DFT results

Ni2Si [Pnma], (101) surface, outer planes as cut: Si/Ni/Ni/Ni at depths of 0.0/0.3/0.6/0.7 Å, axes: 5.0 × 3.7 × 7.0 Å by r²SCAN+rVV10//rev-vdW-DF2 (remark: not checked against measurements) -> vacuum work function 5.02 eV [experiment: Ni2Si (Pnma): work function = 4.79 eV (polycrystal)]
Al3Sc, (112) surface, L12 structure, unreconstructed, vicinal to (111), second lowest-energy edge termination in PBEsol at midway chemical potentials, whose least coordinated atom is Al with 7 neighbours, with 0.33 fewer Sc atoms per period than the crystal and its terraces would have by LDA on rescaled PBEsol geometries (remark: not checked against measurements) -> vacuum work function 4.27 eV